Computed values

In3 Pt2 [P-3m1, No. 164], -2% uniaxial strain parallel to [11-20] / DFT-PBEsol (remark: doubtful) / strain energy E_s 2.391 meV/atom
Sr2YBiO2Te3 [Cm], +2.4% biaxial strain in the (001) plane / DFT-PBEsol / strain energy E_s 6.695 meV/atom / mean biaxial stress (tension positive) 1.605 GPa
Bi1 In2 S4 [Imma, No. 74], +4.5% [010] uniaxial strain, lateral dimensions fixed / PET-MAD-S 1.6 (machine-learned potential) (remark: doubtful: it relaxed to a cell whose proportions differ from the given one's by over 8%) / strain energy E_s 14.93 meV/atom / uniaxial stress σ (positive in tension) 4.005 GPa
Mo2 Se1 Te7 W2 [Cm, No. 8], +1% (100) biaxial strain / rev-vdW-DF2 / strain energy E_s 2.293 meV/atom / mean biaxial stress (tension positive) 1.521 GPa